Computed values

Calculations on Rh3Lu3Li2NaSb3 (Imm2) with PBE0+SOC yield a volume of 17.9 Å³/atom.

With LDA, we obtain for the Ni2Se3(0001) surface (R-3c) (5.2 Å slab) a net moment of 0.20 μB/atom.

With HSE12s, we obtain for the Ra2GeO4(001) surface (I4/mmm) (13.3 Å slab) an ionization energy of 3.78 eV.

With PBEsol, we obtain for Pd3La3Cd2Li (Amm2) a mean distance from Cd to its 6 nearest neighbours of 2.941 Å.

Calculations on the Zn3Cu2Ni(10-10) surface (P-3m1) (3.5 Å slab) with r2SCAN yield a work function of 3.97 eV.

With TASK, we obtain for the (11-20) surface of GaAl3P2As2 (P3m1) (9.8 Å film) a computed band gap of 2.37 eV.

Calculations on the Cu4Au5Mg(101) surface (P4/mmm) (12.4 Å slab) with r2SCAN yield a work function of 4.46 eV.

Calculations on the Pd2B(010) surface (Pnnm) (12.7 Å slab) with HSE06 yield a computed band gap of 0.00 eV.